First-principles data

OH/RuAl(110), Al/Ru-terminated surface, lateral cell area: 1.01 nm² by RPBE//rev-vdW-DF2 (remark: not checked against measurements; the surface itself rearranges; at best metastable in rev-vdW-DF2; lies above a mixture of thinner and denser layers in rev-vdW-DF2) -> mean formation energy per adsorbate (11.8 per nm², against H2O(g) and H2(g)) -0.13 eV